Calculated properties

wurtzite GaN (space group P63mc), Hg on Ga's site, charge -1 by DFT (PBEsol) (remark: from a small supercell, whose images affect the defect strongly) => mercury–nitrogen distance for the 4 closest nitrogen neighbors 2.21 angstrom, stretching force constant between mercury and each of its 4 nearest nitrogen atoms 6.2 eV/Å²